Computed values

crystal  case  functional  remark  +2/+1 trap level above the silicon valence band edge [eV]  E_CBM(Si) − ε(+2/+1) [eV]  +2/+1 trap level above the valence band edge of amorphous SiO2 [eV]  EC − Et (+2/+1, a-SiO2) [eV]  +2/0 trap level above the silicon valence band edge [eV]  E_CBM(Si) − ε(+2/0) [eV]
an O vacancy near the interface of SiO2 on Si(111)  4.5 Å into the amorphous SiO2 from interface 1, at a site bonded to 2 Si  HSE  one site in one model; one charge is only metastable; this method missed its lab check  -0.61  1.73  2.95  4.53  -1.23  2.36